r²SCAN predicts that CrCuTe4 in P2/m (+3% biaxial strain in the (100) plane, other dimensions held) has a mean distance to the nearest neighbour of 2.690 Å, a shortest distance from Cu to its first shell of neighbours of 2.601 Å and a longest distance from Cu to its first shell of neighbours of 2.601 Å. HSE06 predicts that SrCaAgAs in F-43m, No. 216 (on the lattice of SrCaAgSb) has a mean distance to the nearest neighbour of 3.368 Å and a mean distance from the As site to its 8 nearest neighbours of 3.368 Å. r²SCAN predicts that Mg2ZnP2 in P3m1, No. 156 (on the lattice of Mg2ZnAs2) has a mean distance to the nearest neighbour of 2.584 Å and a mean distance from the P site to its 7 nearest neighbours of 2.704 Å. r²SCAN predicts that Ta3Mo3Sb2 in R32, No. 155 (on the lattice of V3Mo3Sb2) has a mean distance to the nearest neighbour of 2.565 Å and a mean distance from the Ta site to its 14 nearest neighbours of 2.902 Å. r²SCAN predicts that NaAuF2 in P63/mmc, No. 194 (on the lattice of NaAgF2) has a mean distance to the nearest neighbour of 2.294 Å and a mean distance from the Au site to its 6 nearest neighbours of 2.533 Å. r²SCAN gives ScGaN2 in R-3m, No. 166 (+2% uniaxial strain along [0001], other dimensions held) a mean distance to the nearest neighbour of 2.185 Å, a shortest distance from Ga to its first shell of neighbours of 2.169 Å and a longest distance from Ga to its first shell of neighbours of 2.169 Å. r²SCAN predicts that LaY3 in P-6m2, No. 187 (on the lattice of LaSc3) has a mean distance to the nearest neighbour of 3.338 Å and a mean distance from the Y site to its 12 nearest neighbours of 3.391 Å. r²SCAN gives InAl2P2Bi in Cm, No. 8 (on the lattice of InAl2P2Sb) a mean distance to the nearest neighbour of 2.437 Å and a mean distance from the Bi site to its 4 nearest neighbours of 2.716 Å. HSE06 predicts that Hg2MgZn3S6 in Cm (+2.25% shear strain between [001] and [010]) has a mean distance to the nearest neighbour of 2.399 Å, a shortest distance from S to its first shell of neighbours of 2.346 Å and a longest distance from S to its first shell of neighbours of 2.541 Å. r²SCAN gives CdGa4P4Se in R3m, No. 160 (on the lattice of CdGa4As4Se) a mean distance to the nearest neighbour of 2.463 Å and a mean distance from the P site to its 4 nearest neighbours of 2.463 Å. PBEsol gives Mg2LuAs2 in P-3m1, No. 164 (on the lattice of Mg2LaAs2) a mean distance to the nearest neighbour of 2.734 Å and a mean distance from the Lu site to its 6 nearest neighbours of 3.028 Å. HSE06 predicts that BaCdSe2O6 in R-3, No. 148 (on the lattice of BaSrSe2O6) has a mean distance to the nearest neighbour of 1.900 Å and a mean distance from the Cd site to its 6 nearest neighbours of 2.403 Å.